Calculated properties

Sc2O2Se [P-3m1, trigonal], -3% uniaxial strain along [0001], other dimensions held; r2SCAN (remark: without LO-TO splitting); highest zone-center phonon frequency 530 cm⁻¹
Ti2WRu [Fm-3m]; HSE06 (remark: without LO-TO splitting); highest zone-center phonon frequency 282 cm⁻¹
Cd5SSeTe3 [R3m, rhombohedral], +1.6% uniaxial strain along [0001]; PET-OMAD-S (machine-learned potential) (remark: without LO-TO splitting); highest zone-center phonon frequency 262 cm⁻¹
GaTaO4 [Cmmm]; SevenNet-l3i5 (machine-learned potential) (remark: without LO-TO splitting); highest zone-center phonon frequency 775 cm⁻¹
Hf2ZrGa3 [Cmmm, orthorhombic], +2.25% biaxial strain in the (001) plane, other dimensions held; MACE-MPA-0 (machine-learned potential) (remark: without LO-TO splitting); highest zone-center phonon frequency 164 cm⁻¹
Al3TiRh4 [P4/mmm]; PET-OMat-S (machine-learned potential) (remark: without LO-TO splitting); highest zone-center phonon frequency 369 cm⁻¹
In2GaAlP4 [Pm, monoclinic], -3% uniaxial strain along [010]; r2SCAN (remark: without LO-TO splitting); highest zone-center phonon frequency 426 cm⁻¹
YAu5 [P-62m, hexagonal]; HSE06 (remark: without LO-TO splitting); highest zone-center phonon frequency 173 cm⁻¹
LiYAuIn [F-43m, cubic], on the lattice of LiYAuAl; PBEsol (remark: without LO-TO splitting); highest zone-center phonon frequency 345 cm⁻¹
MgNiO2 [P4/mmm, tetragonal]; HSE06 (remark: without LO-TO splitting); highest zone-center phonon frequency 517 cm⁻¹
L12 CrPd3 [Pm-3m]; r2SCAN (remark: not the ground state; without LO-TO splitting); highest zone-center phonon frequency 218 cm⁻¹
Sr3Sc2O5S [P4/mmm, tetragonal]; r2SCAN (remark: without LO-TO splitting); highest zone-center phonon frequency 742 cm⁻¹